DFT results

Calculations on the neutral S vacancy (next to 1 Li and 3 Zr) in Cu1 Li1 S8 Zr4 (space group #119) (28-atom supercell, referenced to the pure elements) with RPBE (remark: doubtful: it includes the strain energy of another functional's geometry) yield an energy of formation of 3.53 eV.